First-principles data

We ran LDA on an α-In2Se3 vdW bilayer stacked AbBcA BaCcB with fourfold coordination in the two outer cation planes (with +4% biaxial strain applied, stacking notation starts at the bottom, capitals mark anions) (remark: not checked against measurements; rough, as the gap is nearly or fully closed) and found that its interlayer separation measured between the facing planes of atoms is 2.653 Å, its out-of-plane potential difference (top minus bottom, in vacuum) is 41.2 mV, its frequency of the shearing vibration between rigid layers is 15.5 cm-1, its layer-breathing phonon frequency with the layers treated as rigid is 25.0 cm-1 and its site-averaged interlayer electrostatic potential difference φ_upper − φ_lower is 43.0 mV.

We ran LDA on an R-stacked bilayer of trigonal prismatic WS2 with the top-layer anions directly above the bottom-layer metal atoms (at 1 GPa vertical pressure, sites listed from the bottom up, capitals for anions) (remark: not checked against measurements) and found that its interlayer separation measured between the facing planes of atoms is 2.829 Å, its out-of-plane potential difference (top minus bottom, in vacuum) is -98.1 mV, its frequency of the shearing vibration between rigid layers is 22.9 cm-1, its layer-breathing phonon frequency with the layers treated as rigid is 35.6 cm-1, its ΔE_VB at K (two highest valence bands) is 114 meV and its site-averaged interlayer electrostatic potential difference φ_upper − φ_lower is -96.1 mV.

We ran r2SCAN+rVV10 on bilayer PtS2 stacked AbC AcB with one layer rotated in plane by 180° (stacking notation starts at the bottom, capitals mark anions) and found that its interlayer separation measured between the facing planes of atoms is 2.922 Å, its frequency of the shearing vibration between rigid layers is 19.0 cm-1 and its layer-breathing phonon frequency with the layers treated as rigid is 29.0 cm-1.